Computed values

Crystal & Space group & System & Method & Remark & Ballistic conductance normalised by that of the bare film for the same transport direction \\
\hline
MoP & P-6m2 & free-standing 1.13 nm thick (11-20) film, 7 atomic layers, with 5.6 F atoms/nm² adsorbed in an ordered layer on the top face, 300 K, current along [1-100] & RPBE on rescaled r²SCAN geometries & not checked against measurements; functionals differ widely on its moments; for the clean film: very sensitive to the Fermi level & 0.947 \\
TiSi2 & Fddd & free-standing 0.87 nm thick (111) film, with a the shortest axis and c the longest, 14 atomic layers, both faces Si-terminated and cut 0.28 Å above the next Si layer, with 4.4 F atoms/nm² adsorbed in an ordered layer on the top face, 300 K, current along [10-1] & RPBE on rescaled r²SCAN geometries & not checked against measurements; for the clean film: partly reconstructed from the ideal cut & 0.869 \\